Calculated properties

With optPBE-vdW, we obtain for a neutral Ga antisite on the In site (5-fold site) in Ca2Zn4In3Ga (#115) (cell size N_atoms = 30) an electronic DOS in a window of about ±0.4 eV centered on the Fermi energy of 0.371 states/eV per atom.

With PBEsol, we obtain for a neutral Ar interstitial in Y5Ru2Au (Fmmm) (32-atom cell) an electronic DOS in a window of about ±0.4 eV centered on the Fermi energy of 0.764 states/eV per atom.

With PBEsol, we obtain for Sn on the Al site in LaNiAl (#14) (sublattice concentration 1/8) an electronic DOS in a window of about ±0.4 eV centered on the Fermi energy of 0.634 states/eV per atom.

With LDA, we obtain for Pd on the Cu site (next to 8 Al, 5 Cu and 1 Ir) in IrCo4Cu3Al8 (#25) (sublattice concentration 1/6) an electronic DOS in a window of about ±0.4 eV centered on the Fermi energy of 0.408 states/eV per atom, a total spin magnetic moment of the cell of 0.014 μB and a maximum atom-resolved spin moment of 0.004 μB.